formula & space group & system & functional & computed VBM–CBM gap [eV] & lab value \\
\hline
ScTaO4 (scandium tantalate) & I41/a, tetragonal & - & DFT (PBEsol) & 3.82 & - \\
Ca4MgSr & P4/mmm, tetragonal & - & WC & 0.00 & - \\
Al3NP2 & Imm2 & - & MS2 & 0.72 & - \\
BeZn2SeTe2 & P3m1 & - & DFT (r2SCAN) & 1.36 & - \\
Al2Ga2P3Sb & R3m, rhombohedral & +2.25% shear strain between [0001] and [1-100] & hybrid DFT (HSE06) & 0.86 & - \\
In3Ga5P2As6 & R3m & - & optB88-vdW & 0.00 & - \\
Ag2La2N3O & Pm, monoclinic & - & BEEF-vdW & 0.00 & - \\
hcp Ar & P63/mmc & - & PBE0-1/3 & 11.76 & Ar (fcc, Fm-3m): band gap = 14.19 eV \\
MoRu3 & Pmmn, orthorhombic & - & hybrid DFT (HSE06) & 0.00 & - \\
beta-gallium oxide & - & +2% biaxial strain in the (001) plane, other dimensions held & DFT (PBEsol) & 1.89 & unstrained Ga2O3 (monoclinic, C2/m): band gap = 4.9 eV \\
MoN3Sc & Ama2, orthorhombic & on the lattice of YMoN3 & hybrid DFT (HSE06) & 1.53 & - \\
MgSiPSb & I212121 & on the lattice of MgSiPAs & BEEF-vdW & 0.66 & - \\
Cl6CsLaNa2 & R3, rhombohedral & - & hybrid DFT (HSE06) & 6.53 & - \\
Ge3S5Te & P31m, trigonal & - & hybrid DFT (HSE06) & 0.80 & - \\
S8Ti3Zr & R-3m, rhombohedral & - & hybrid DFT (HSE06) & 0.42 & - \\
Al2GaP2Sb & I-4m2, tetragonal & +2% biaxial strain in the (001) plane & hybrid DFT (HSE06) & 1.66 & - \\